We ran r²SCAN+rVV10 with HSE06 band edges on a Co<sub>2</sub>Si(100) contact on BaNiF<sub>6</sub>(10-10) (remark: this method failed a lab check: a barrier's change between two metals on one substrate) and found that its Φ<sub>Bn</sub> is 0.505 eV and its Φ<sub>Bp</sub> is 3.48 eV.
When a TiAl(110) contact on SrMg<sub>2</sub>Sb<sub>2</sub>(0001) is calculated with r²SCAN+rVV10 with HSE06 band edges (remark: this method failed a lab check: a barrier's change between two metals on one substrate), the Φ<sub>Bn</sub> is 0.530 eV and the Φ<sub>Bp</sub> is 0.765 eV.
We ran r²SCAN+rVV10 on BeTe(110) covered by Pt(110) (remark: this method failed a lab check: work of separation) and found that its work of separation (WoS) is 2.20 J m-2.
We ran r²SCAN+rVV10 on rhombohedral MoS<sub>2</sub>(0001) covered by NdTe(100) (remark: this method failed a lab check: work of separation) and found that its work of separation (WoS) is 0.639 J m-2.
We ran r²SCAN on Nb<sub>3</sub>Lu in contact with amorphous ZrO<sub>2</sub> (remark: a learned potential made the glass; this method failed a lab check: effective work function on HfO₂) and found that its effective workfunction Φ<sub>eff</sub> is 3.62 eV.
When a MnPt(001) contact on Bi<sub>2</sub>TeO<sub>5</sub>(100) is calculated with r²SCAN+rVV10 with HSE06 band edges (remark: this method failed a lab check: a barrier's change between two metals on one substrate), the Φ<sub>Bn</sub> is 1.76 eV and the Φ<sub>Bp</sub> is 1.33 eV.
We ran r²SCAN on Ta<sub>4</sub>Mo<sub>3</sub>Fe (Pmmm) and found that its ΔE<sub>f</sub> is -0.14 eV atom⁻¹.
When a δ-NbN(100) contact on RbSmSe<sub>2</sub>(10-14) is calculated with r²SCAN+rVV10 with HSE06 band edges (remark: this method failed a lab check: a barrier's change between two metals on one substrate; 4f levels left out), the Φ<sub>Bn</sub> is 0.519 eV and the Φ<sub>Bp</sub> is 1.99 eV.
When Si(100) covered by Ba<sub>3</sub>V<sub>2</sub>O<sub>8</sub>(01-12), fit 2 is calculated with r²SCAN+rVV10, the work of separation (WoS) is 1.11 J m-2, the shortest interatomic distance across the interface is 1.70 Å and the dipole-induced potential shift at the interface is -2.10 eV.
We ran r²SCAN+rVV10 on cubic HfO<sub>2</sub>(110) covered by TeO<sub>3</sub>(01-12) and found that its work of separation (WoS) is 1.19 J m-2, its shortest interatomic distance across the interface is 2.05 Å and its dipole-induced potential shift at the interface is 2.65 eV.
We ran r²SCAN+rVV10 on PrHg(110) covered by YB<sub>12</sub>(110) and found that its work of separation (WoS) is 3.17 J m-2, its shortest interatomic distance across the interface is 2.65 Å and its contact potential difference Φ(YB<sub>12</sub>) − Φ(PrHg) is 1.86 eV.
When Ti<sub>4</sub>O<sub>5</sub>(001) covered by Ag(100) is calculated with r²SCAN+rVV10, the work of separation (WoS) is 1.37 J m-2, the shortest interatomic distance across the interface is 2.58 Å and the contact potential difference Φ(Ag) − Φ(Ti<sub>4</sub>O<sub>5</sub>) is 2.20 eV.
We ran r²SCAN+rVV10 on the Sb(0001)/ML BiOBr junction and found that its work of separation without relaxation is 0.243 J m-2, its out-of-plane spacing between the 2D layer and the electrode is 3.12 Å, its work function Φ of the contact is 4.58 eV and its shift of the vacuum level caused by the 2D overlayer is 0.0917 eV.
We ran r²SCAN+rVV10 on the Pb(111)–HfC(110) interface and found that its vertical distance across the interface is 2.22 Å.
When I4/mmm HfH2(101) on Fm-3m Au(100) is calculated with r²SCAN+rVV10, the work of separation (WoS) is 2.85 J m-2, the shortest interatomic distance across the interface is 2.40 Å and the contact potential difference Φ(HfH<sub>2</sub>) − Φ(Au) is -1.36 eV.
When ZrTi2Ni (Cmcm) is calculated with r²SCAN, the mean atomic volume is 16.9 A^3/atom.
We ran r²SCAN+rVV10 on Ge(100) covered by ZrSi<sub>2</sub>(010) and found that its shortest interatomic distance across the interface is 2.58 Å and its dipole-induced potential shift at the interface is -1.09 eV.
We ran r²SCAN+rVV10 with HSE06 band edges on 1L-MoTe<sub>2</sub>/1L-MgPSe<sub>3</sub> and found that its conduction band offset (MoTe<sub>2</sub> relative to MgPSe<sub>3</sub>) is -0.130 eV.
We ran r²SCAN+rVV10 on Fm-3m ZrN(100) on Cmcm ZrSi2(010) and found that its shortest interatomic distance across the interface is 2.83 Å and its contact potential difference Φ(ZrN) − Φ(ZrSi<sub>2</sub>) is -3.32 eV.
When the (201) surface of Ti<sub>3</sub>GeO<sub>8</sub> (P2/m) is calculated with r²SCAN, the surface energy σ is 0.71 J m-2.
When the AlP0.75As0.25/AlP0.375As0.625 heterojunction on a (001) AlP0.375As0.625 substrate is calculated with HSE06 with spin–orbit coupling, the conduction band offset (AlP0.375As0.625 relative to AlP0.75As0.25) is 0.190 eV, the valence band offset (AlP0.75As0.25 relative to AlP0.375As0.625) is -0.144 eV, the calculated band gap E<sub>g</sub> of AlP0.75As0.25 is 1.98 eV and the calculated band gap E<sub>g</sub> of AlP0.375As0.625 is 2.03 eV.
When LiBr(100) on a SrSe(100) substrate is calculated with r²SCAN+rVV10 with HSE06 band edges, the valence band offset (LiBr relative to SrSe) is -1.98 eV and the conduction band offset (LiBr relative to SrSe) is 1.22 eV.
We ran r²SCAN+rVV10 on Pm-3m Ca3PN(100) on R-3c GaBO3(10-11) and found that its work of separation (WoS) is 1.93 J m-2, its shortest interatomic distance across the interface is 2.02 Å and its dipole-induced potential shift at the interface is -1.96 eV.
We ran r²SCAN+rVV10 on NiO(100) covered by PdAs<sub>2</sub>(100) (remark: this method failed a lab check: work of separation) and found that its work of separation (WoS) is 1.08 J m-2.